Compound & Symmetry & Case & Method & Result \\
\hline
TiNb$_{2}$Ge$_{6}$ & C222 & - & MACE-MPA-0 (machine-learned potential) & B$_{0}$ 166 GPa \\
Co$_{4}$Ni$_{8}$Cu & C2/m & (100) surface plane, 3.9 Å thin film & r²SCAN & E$_{vac}$ − E$_{F}$ 4.28 eV \\
LaZrNi$_{2}$Ge$_{2}$ & P$\bar{3}$m1 & - & PET-OMat-S (machine-learned potential) & modulus of rigidity (Hill average) 51.89 GPa; Hill-averaged Young's modulus 133.2 GPa; elastic tensor component C$_{11}$ 193.1 GPa; elastic tensor component C$_{12}$ 69.72 GPa; elastic tensor component C$_{13}$ 66.02 GPa; elastic tensor component C$_{33}$ 143.5 GPa \\
SrAg$_{2}$Al$_{2}$ & Cmme & - & r²SCAN & unit-cell parameter a 6.293 Å; b-axis lattice constant 6.324 Å; cell parameter along the c axis 11.04 Å \\
Zr$_{2}$TiGa$_{2}$ & P4/mbm & - & r²SCAN & unit-cell parameter a 7.064 Å; cell parameter along the c axis 3.806 Å; theoretical density 6.466 g/cc; mean nearest-neighbour distance 2.656 Å; smallest interatomic separation 2.500 Å \\
HfNbN$_{2}$ & Pbcm & (010) surface plane, 10.5 Å thin film & GGA-PBEsol & E$_{vac}$ − E$_{F}$ 3.55 eV \\
Ir2AuTe4 & Fd-3m & V_Te^{×} defect, 56 atoms per supercell & GGA-PBEsol & density of states within about 0.4 eV of the Fermi energy 0.370 states/eV per atom \\
Ba$_{4}$P$_{2}$O & Cmce & (110) surface plane, 9.7 Å thin film & HSE & E$_{surf}$ 0.56 J/m^2 \\
SrPtIn$_{4}$ & P2$_{1}$/m & O$_{\mathrm{i}}^{×}$, cell size N$_{atoms}$ = 24 & HSE & density of states within about 0.4 eV of the Fermi energy 0.297 states/eV per atom \\
Ba$_{2}$DyNbO$_{6}$ & Fm$\bar{3}$m & Cl$_{\mathrm{O}}$, dopant: Cl, 16.7% & GGA-PBEsol & DOS spin polarization near E$_{F}$ -77.52 %; net magnetic moment of the simulation cell (spin only) 4.023 μ_B; maximum site-projected spin moment 4.535 μ_B \\
CuCdGaS3 & Cm & - & GGA-PBEsol & mean atomic volume 20.2 Å³/atom \\
Cs$_{2}$ZrO$_{3}$ & Cmcm & O$_{\mathrm{i}}^{×}$, cell size N$_{atoms}$ = 36 & AM05 & calculated widest gap in the density of states around E$_{F}$ 3.816 eV; calculated energy gap between occupied and unoccupied states 3.816 eV \\